HSE06 run on Y3ScO6 (R-3, #148) finished: calculated bandgap = 6.23 eV
HSE06+BSE run on CsMgBeCl5 (P1) finished: ground-state direct-exciton binding energy = 1.208 eV, spectral position of the lowest-energy bright exciton = 5.440 eV, refractive index at 589 nm including excitonic effects = 1.707